DFT results

TM predicts that Sn substituting for Ga in NaGaGeO4 [I-4] (1 in 5) (remark: doubtful: it includes the strain energy of another functional's geometry) has an energy of substitution of 2.31 eV.